Simulation summary

[DFT-r2SCAN] CuV2S4 in Fd-3m: interband ε_2 at 3 eV = 9.2, interband ε_2 at 5 eV = 7.5
[DFT-r2SCAN] orthorhombic Zn5PdSc2 in Cmcm: interband ε_2 at 0.5 eV = 93, interband ε_2 at 0.75 eV = 54, interband ε_2 at 1 eV = 43, interband ε_2 at 1.25 eV = 35, interband ε_2 at 1.5 eV = 25, interband ε_2 at 2 eV = 15
[DFT-r2SCAN] monoclinic In2Ag2Ba in C2/c: interband ε_2 at 0.5 eV = 77, interband ε_2 at 0.75 eV = 55, interband ε_2 at 1 eV = 37, interband ε_2 at 1.25 eV = 24, interband ε_2 at 1.5 eV = 17, interband ε_2 at 2 eV = 13
[DFT-r2SCAN] monoclinic Ga2Pt8Nb in C2/m: interband ε_2 at 3 eV = 19, interband ε_2 at 5 eV = 7.7
[DFT-r2SCAN] orthorhombic InNi2Dy2 in Cmmm: interband ε_2 at 0.5 eV = 64, interband ε_2 at 0.75 eV = 47, interband ε_2 at 1 eV = 28, interband ε_2 at 1.25 eV = 23, interband ε_2 at 1.5 eV = 23, interband ε_2 at 2 eV = 15
[DFT-r2SCAN] W2Rh9Cu in P4/mmm: interband ε_2 at 3 eV = 27, interband ε_2 at 5 eV = 7.0
[DFT-r2SCAN] cubic RuCa6Sr2 in Fm-3m: interband ε_2 at 0.5 eV = 54, interband ε_2 at 0.75 eV = 29, interband ε_2 at 1 eV = 18, interband ε_2 at 1.25 eV = 14, interband ε_2 at 1.5 eV = 13, interband ε_2 at 2 eV = 7.7
[DFT-r2SCAN] Ca8PdSn2 in C2/m: interband ε_2 at 3 eV = 7.8, interband ε_2 at 5 eV = 4.3
[DFT-r2SCAN] tetragonal InPd2BaSb in P4/nmm: interband ε_2 at 0.5 eV = 58, interband ε_2 at 0.75 eV = 39, interband ε_2 at 1 eV = 27, interband ε_2 at 1.25 eV = 20, interband ε_2 at 1.5 eV = 13, interband ε_2 at 2 eV = 7.4
[DFT-r2SCAN] monoclinic ordered SrIn0.5Al1.5 in Cm: interband ε_2 at 0.5 eV = 22, interband ε_2 at 0.75 eV = 21, interband ε_2 at 1 eV = 28, interband ε_2 at 1.25 eV = 30, interband ε_2 at 1.5 eV = 26, interband ε_2 at 2 eV = 31
[r2SCAN+rVV10] trigonal SnGeTe3 in P-31m: interband ε_2 at 3 eV = 14, interband ε_2 at 5 eV = 9.3
[DFT-r2SCAN] rhombohedral Mg7Ca2 in R-3m: interband ε_2 at 3 eV = 4.7, interband ε_2 at 5 eV = 1.6